DFT results

compound & case & functional & remark & result \\
\hline
In-Ga-Zn oxide (amorphous, 2:3:1 metal atomic ratio) & O atom (of a hydroxyl; neighbours Ga at 2.02 Å (which has 5 O), Ga at 2.06 Å (5 O), Zn at 2.06 Å (5 O); H at 0.985 Å; 0.98 Å from the defect) at interstitial H (charge +1; as a hydroxyl; nearest metals Ga at 2.6 Å, Zn at 2.6 Å, Ga at 2.6 Å, Ga at 2.9 Å and Ga at 3.3 Å) & r²SCAN with half a core hole & such values missed their lab check; a learned potential made the glass & O K-edge NEXAFS onset shift referenced to the same atom without the defect 1.49 eV; change in oxygen K-edge X-ray absorption centroid energy from that of the same atom without the defect 1.29 eV \\
amorphous In-Ga-O with In:Ga = 1:5 & O atom (neighbours Ga at 1.87 Å (which has 4 O), Ga at 1.89 Å (4 O), In at 2.11 Å (5 O); 2.23 Å from the defect) at an O vacancy (charge 0; the missing O was bonded to 3 Ga; nearest metals Ga at 1.5 Å, Ga at 1.6 Å, Ga at 2.3 Å, In at 3.1 Å and Ga at 3.4 Å) & r²SCAN with half a core hole & such values missed their lab check; a learned potential made the glass & O K-edge NEXAFS onset shift referenced to the same atom without the defect 0.07 eV; change in oxygen K-edge X-ray absorption centroid energy from that of the same atom without the defect -0.23 eV \\
amorphous In-Ga-O with In:Ga = 1:1 & O atom (of a hydroxyl; neighbours Ga at 2.10 Å (which has 5 O), In at 2.19 Å (6 O), In at 2.28 Å (6 O); H at 0.975 Å; 0.98 Å from the defect) at interstitial H (charge +1; as a hydroxyl; nearest metals In at 2.5 Å, Ga at 2.7 Å, In at 2.7 Å, In at 2.8 Å and Ga at 2.9 Å) & LAK with a full core hole on r²SCAN geometries & such values missed their lab check; a learned potential made the glass & O K-edge NEXAFS onset shift referenced to the same atom without the defect 2.33 eV; change in oxygen K-edge X-ray absorption centroid energy from that of the same atom without the defect 0.78 eV \\
amorphous In-Ga-Zn oxide (In:Ga:Zn = 10:1:1) & O atom (of those within 4 Å) whose 1s level changes most at an O vacancy (charge +2) & LAK with a full core hole on r²SCAN geometries & such values missed their lab check; a learned potential made the glass; some sites aren't minima in HSE06; some sites include a lasting rearrangement of the glass & edge-onset shift ΔE in the O K-edge absorption spectrum versus the same atom in the defect-free host, highest of 33 sites 0.37 eV; O K-edge NEXAFS onset shift scatter (1σ, N = 33 sites) 0.38 eV; shift of the O K-edge absorption onset relative to the same atom without the defect, mean over the 3 sites bonded to 2 In, 1 Ga and 1 Zn -0.17 eV; per-atom defect-induced shift of the O K-edge onset, averaged over the 6 O sites coordinated by 3 In -0.30 eV; ΔE_onset at the O K absorption edge (same atom, with defect minus without), mean over the 8 sites with 3 In + 1 Zn coordination -0.21 eV; per-atom defect-induced shift of the O K-edge onset, averaged over the 10 O sites coordinated by 4 In -0.13 eV \\
amorphous In-Ga-Zn oxide (In:Ga:Zn = 4:1:1) & O atom (neighbours In at 2.12 Å (which has 6 O), In at 2.15 Å (4 O), In at 2.22 Å (6 O), In at 2.33 Å (5 O); 2.38 Å from the defect) at an O vacancy (charge 0; the missing O was bonded to 4 In; nearest metals In at 1.6 Å, In at 1.9 Å, In at 2.0 Å, In at 2.7 Å and In at 3.6 Å) & LAK with a full core hole on r²SCAN geometries & such values missed their lab check; a learned potential made the glass & O K-edge NEXAFS onset shift referenced to the same atom without the defect -0.64 eV; change in oxygen K-edge X-ray absorption centroid energy from that of the same atom without the defect -0.35 eV \\
amorphous In-Ga-O with In:Ga = 3:1 & O atom (of a hydroxyl; neighbours Ga at 2.11 Å (which has 6 O), In at 2.27 Å (6 O), In at 2.57 Å (6 O); H at 0.974 Å; 0.97 Å from the defect) at interstitial H (charge +1; as a hydroxyl; nearest metals Ga at 2.4 Å, In at 2.6 Å, In at 2.7 Å, In at 2.8 Å and In at 3.1 Å) & LAK with a full core hole on r²SCAN geometries & such values missed their lab check; a learned potential made the glass & O K-edge NEXAFS onset shift referenced to the same atom without the defect 1.81 eV; change in oxygen K-edge X-ray absorption centroid energy from that of the same atom without the defect 0.79 eV \\
In-Ga-Zn oxide (amorphous, 5:1:6 metal atomic ratio) & O atom (neighbours Zn at 1.90 Å (which has 3 O), Zn at 1.91 Å (3 O), Zn at 1.98 Å (5 O), In at 2.23 Å (5 O); 3.08 Å from the defect) at an O vacancy (charge +2; the missing O was bonded to 4 Zn; nearest metals Zn at 2.5 Å, Zn at 2.6 Å, Zn at 2.6 Å, Zn at 2.9 Å and Zn at 3.0 Å) & LAK with a full core hole on r²SCAN geometries & such values missed their lab check; a learned potential made the glass & O K-edge NEXAFS onset shift referenced to the same atom without the defect 0.03 eV; change in oxygen K-edge X-ray absorption centroid energy from that of the same atom without the defect 0.12 eV \\
In-Ga-Zn oxide (amorphous, 3:2:1 metal atomic ratio) & O atom (of a hydroxyl; neighbours Zn at 2.08 Å (which has 4 O), In at 2.15 Å (6 O), In at 2.32 Å (6 O); H at 0.999 Å; 1.0 Å from the defect) at interstitial H (charge +1; as a hydroxyl; nearest metals In at 2.5 Å, Zn at 2.5 Å, Zn at 2.8 Å, In at 2.9 Å and In at 3.0 Å) & r²SCAN with half a core hole & such values missed their lab check; a learned potential made the glass & O K-edge NEXAFS onset shift referenced to the same atom without the defect 1.75 eV; change in oxygen K-edge X-ray absorption centroid energy from that of the same atom without the defect 1.46 eV \\
In-Ga-Zn oxide (amorphous, 3:1:1 metal atomic ratio) & O atom (neighbours Zn at 2.05 Å (which has 4 O), Zn at 2.08 Å (4 O), In at 2.10 Å (5 O), In at 2.16 Å (4 O); 2.46 Å from the defect) at an O vacancy (charge +2; the missing O was bonded to 3 In and 1 Zn; nearest metals In at 2.5 Å, In at 2.6 Å, Zn at 2.7 Å, In at 2.9 Å and In at 3.4 Å) & LAK with a full core hole on r²SCAN geometries & such values missed their lab check; a learned potential made the glass & O K-edge NEXAFS onset shift referenced to the same atom without the defect -0.06 eV; change in oxygen K-edge X-ray absorption centroid energy from that of the same atom without the defect -0.13 eV \\
amorphous In-Zn-O with In:Zn = 1:5 & O atom (neighbours Zn at 1.91 Å (which has 3 O), Zn at 2.07 Å (4 O), Zn at 2.14 Å (4 O), In at 2.14 Å (5 O); 2.35 Å from the defect) at an O vacancy (charge +2; the missing O was bonded to 1 In and 3 Zn; nearest metals Zn at 1.7 Å, Zn at 1.9 Å, Zn at 2.5 Å, In at 2.7 Å and Zn at 3.3 Å) & r²SCAN with a full core hole & such values missed their lab check; a learned potential made the glass; includes a lasting rearrangement of the glass & O K-edge NEXAFS onset shift referenced to the same atom without the defect 0.18 eV; change in oxygen K-edge X-ray absorption centroid energy from that of the same atom without the defect -0.23 eV \\
In-Ga-Zn oxide (amorphous, 1:1:4 metal atomic ratio) & O atom (neighbours Zn at 1.99 Å (which has 4 O), Zn at 2.07 Å (3 O), In at 2.11 Å (5 O), In at 2.22 Å (6 O); 3.22 Å from the defect) at an O vacancy (charge 0; the missing O was bonded to 4 Zn; nearest metals Zn at 1.6 Å, Zn at 1.7 Å, Zn at 1.8 Å, Zn at 1.8 Å and Ga at 3.5 Å) & LAK with a full core hole on r²SCAN geometries & such values missed their lab check; a learned potential made the glass & O K-edge NEXAFS onset shift referenced to the same atom without the defect -0.12 eV; change in oxygen K-edge X-ray absorption centroid energy from that of the same atom without the defect 0.15 eV \\
amorphous Ga-Zn oxide (Ga:Zn = 1:2) & O atom (neighbours Zn at 1.97 Å (which has 4 O), Zn at 1.99 Å (4 O), Ga at 2.06 Å (5 O), Zn at 2.11 Å (5 O); 2.62 Å from the defect) at an O vacancy (charge +2; the missing O was bonded to 4 Zn; nearest metals Zn at 2.2 Å, Zn at 2.6 Å, Zn at 3.0 Å, Ga at 3.1 Å and Zn at 3.2 Å) & r²SCAN with a full core hole & such values missed their lab check; a learned potential made the glass & O K-edge NEXAFS onset shift referenced to the same atom without the defect -0.34 eV; change in oxygen K-edge X-ray absorption centroid energy from that of the same atom without the defect -0.25 eV \\
Ga2O3 in the amorphous state & O atom (neighbours Ga at 1.79 Å (which has 4 O), Ga at 1.88 Å (5 O), Ga at 1.99 Å (5 O); 1.44 Å from the defect) at an O vacancy (charge +2; the missing O was bonded to 3 Ga; nearest metals Ga at 1.6 Å, Ga at 2.1 Å, Ga at 2.2 Å, Ga at 3.1 Å and Ga at 3.3 Å) & r²SCAN with half a core hole & such values missed their lab check; a learned potential made the glass; includes a lasting rearrangement of the glass & O K-edge NEXAFS onset shift referenced to the same atom without the defect 0.84 eV; change in oxygen K-edge X-ray absorption centroid energy from that of the same atom without the defect -0.28 eV \\
In-Ga-Zn oxide (amorphous, 1:4:1 metal atomic ratio) & O atom (neighbours Ga at 1.90 Å (which has 4 O), Ga at 1.93 Å (5 O), Ga at 2.01 Å (5 O), Zn at 2.05 Å (4 O); 2.34 Å from the defect) at an O vacancy (charge 0; the missing O was bonded to 1 In, 1 Ga and 2 Zn; nearest metals Zn at 1.7 Å, In at 1.7 Å, Zn at 1.8 Å, Ga at 2.4 Å and Ga at 3.6 Å) & r²SCAN with a full core hole & such values missed their lab check; a learned potential made the glass & O K-edge NEXAFS onset shift referenced to the same atom without the defect -0.32 eV; change in oxygen K-edge X-ray absorption centroid energy from that of the same atom without the defect -0.22 eV \\
In-Ga-Zn oxide (amorphous, 1:2:1 metal atomic ratio) & O atom (of a hydroxyl; neighbours Ga at 1.87 Å (which has 4 O), Ga at 1.89 Å (5 O); H at 1.016 Å; 1.02 Å from the defect) at interstitial H (charge +1; as a hydroxyl; nearest metals Ga at 2.3 Å, Ga at 2.6 Å, In at 2.7 Å, Ga at 2.8 Å and In at 3.0 Å) & r²SCAN with a full core hole & such values missed their lab check; a learned potential made the glass & O K-edge NEXAFS onset shift referenced to the same atom without the defect 1.72 eV; change in oxygen K-edge X-ray absorption centroid energy from that of the same atom without the defect 1.07 eV \\
amorphous Ga-Zn-O with Ga:Zn = 5:1 & O atom (of a hydroxyl; neighbours Ga at 2.03 Å (which has 4 O), Ga at 2.10 Å (5 O), Zn at 2.36 Å (5 O); H at 0.981 Å; 0.98 Å from the defect) at interstitial H (charge +1; as a hydroxyl; nearest metals Ga at 2.4 Å, Ga at 2.4 Å, Ga at 2.5 Å, Ga at 2.9 Å and Zn at 3.1 Å) & r²SCAN with a full core hole & such values missed their lab check; a learned potential made the glass & O K-edge NEXAFS onset shift referenced to the same atom without the defect 1.72 eV; change in oxygen K-edge X-ray absorption centroid energy from that of the same atom without the defect 0.64 eV \\
amorphous In-Ga-Zn oxide (In:Ga:Zn = 5:1:3) & O atom (neighbours In at 2.06 Å (which has 4 O), In at 2.21 Å (6 O), In at 2.24 Å (5 O), In at 2.25 Å (6 O); 2.52 Å from the defect) at an O vacancy (charge +2; the missing O was bonded to 3 In and 1 Zn; nearest metals Zn at 2.2 Å, In at 2.4 Å, In at 2.5 Å, In at 2.6 Å and In at 3.0 Å) & r²SCAN with a full core hole & such values missed their lab check; a learned potential made the glass & O K-edge NEXAFS onset shift referenced to the same atom without the defect -0.10 eV; change in oxygen K-edge X-ray absorption centroid energy from that of the same atom without the defect 0.19 eV \\
amorphous In-Zn-O with In:Zn = 1:2 & O atom (neighbours Zn at 1.95 Å (which has 4 O), Zn at 2.00 Å (4 O), In at 2.10 Å (5 O), Zn at 2.45 Å (3 O); 3.34 Å from the defect) at an O vacancy (charge 0; the missing O was bonded to 1 In and 2 Zn; nearest metals Zn at 1.6 Å, Zn at 1.6 Å, In at 1.9 Å, Zn at 3.3 Å and Zn at 3.4 Å) & r²SCAN with a full core hole & such values missed their lab check; a learned potential made the glass & O K-edge NEXAFS onset shift referenced to the same atom without the defect -0.35 eV; change in oxygen K-edge X-ray absorption centroid energy from that of the same atom without the defect 0.02 eV \\
a-InGaZnO4 cooled at a rate of 270 × 10¹² K/s & O atom (of a hydroxyl; neighbours Zn at 2.06 Å (which has 4 O), In at 2.11 Å (5 O), Zn at 2.26 Å (5 O); H at 0.978 Å; 0.98 Å from the defect) at interstitial H (charge +1; as a hydroxyl; nearest metals Zn at 2.2 Å, Ga at 2.4 Å, Zn at 2.6 Å, Zn at 2.7 Å and In at 2.7 Å) & r²SCAN with a full core hole & such values missed their lab check; a learned potential made the glass & O K-edge NEXAFS onset shift referenced to the same atom without the defect 1.46 eV; change in oxygen K-edge X-ray absorption centroid energy from that of the same atom without the defect 0.74 eV \\
In-Ga-Zn oxide (amorphous, 2:1:2 metal atomic ratio) & O atom (neighbours Ga at 1.88 Å (which has 4 O), Zn at 1.92 Å (3 O), In at 2.06 Å (4 O); 2.83 Å from the defect) at an O vacancy (charge +2; the missing O was bonded to 2 In and 1 Zn; nearest metals In at 2.2 Å, In at 2.3 Å, Zn at 2.5 Å, Zn at 2.9 Å and Ga at 3.5 Å) & r²SCAN with half a core hole & such values missed their lab check; a learned potential made the glass & O K-edge NEXAFS onset shift referenced to the same atom without the defect -0.70 eV; change in oxygen K-edge X-ray absorption centroid energy from that of the same atom without the defect -0.12 eV \\
amorphous In-Ga-O with In:Ga = 2:1 & O atom (neighbours Ga at 1.91 Å (which has 5 O), In at 2.04 Å (5 O), In at 2.07 Å (5 O); 3.92 Å from the defect) at an O vacancy (charge +2; the missing O was bonded to 3 In and 1 Ga; nearest metals Ga at 1.8 Å, In at 2.1 Å, In at 2.1 Å, In at 2.6 Å and Ga at 3.8 Å) & LAK with a full core hole on r²SCAN geometries & such values missed their lab check; a learned potential made the glass; includes a lasting rearrangement of the glass & O K-edge NEXAFS onset shift referenced to the same atom without the defect -0.13 eV; change in oxygen K-edge X-ray absorption centroid energy from that of the same atom without the defect 0.08 eV \\
amorphous In-Zn oxide (In:Zn = 1:3) & O atom (neighbours Zn at 1.95 Å (which has 4 O), Zn at 2.05 Å (5 O), In at 2.14 Å (4 O), In at 2.27 Å (6 O); 1.93 Å from the defect) at an O vacancy (charge +2; the missing O was bonded to 1 In and 3 Zn; nearest metals Zn at 2.3 Å, In at 2.3 Å, Zn at 2.6 Å, Zn at 2.7 Å and Zn at 2.7 Å) & r²SCAN with a full core hole & such values missed their lab check; a learned potential made the glass & O K-edge NEXAFS onset shift referenced to the same atom without the defect -0.25 eV; change in oxygen K-edge X-ray absorption centroid energy from that of the same atom without the defect -0.13 eV \\
amorphous In-Zn-O with In:Zn = 1:1 & O atom (neighbours Zn at 2.04 Å (which has 5 O), In at 2.11 Å (6 O), In at 2.18 Å (3 O), In at 2.23 Å (6 O); 3.4 Å from the defect) at an O vacancy (charge 0; the missing O was bonded to 2 In and 2 Zn; nearest metals In at 1.4 Å, Zn at 1.7 Å, In at 2.6 Å, Zn at 2.7 Å and Zn at 3.0 Å) & r²SCAN with a full core hole & such values missed their lab check; a learned potential made the glass; it may ionize in a larger cell & O K-edge NEXAFS onset shift referenced to the same atom without the defect -0.23 eV; change in oxygen K-edge X-ray absorption centroid energy from that of the same atom without the defect 0.17 eV \\
In-Ga-Zn oxide (amorphous, 2:1:3 metal atomic ratio) & O atom (neighbours Ga at 1.92 Å (which has 5 O), Zn at 1.98 Å (5 O), Zn at 1.98 Å (4 O), Ga at 2.14 Å (4 O); 2.7 Å from the defect) at an O vacancy (charge 0; the missing O was bonded to 1 In, 1 Ga and 2 Zn; nearest metals Ga at 1.7 Å, In at 1.9 Å, Zn at 2.0 Å, Zn at 2.6 Å and Ga at 2.8 Å) & LAK with a full core hole on r²SCAN geometries & such values missed their lab check; a learned potential made the glass; it may ionize in a larger cell & O K-edge NEXAFS onset shift referenced to the same atom without the defect -0.01 eV; change in oxygen K-edge X-ray absorption centroid energy from that of the same atom without the defect 0.13 eV \\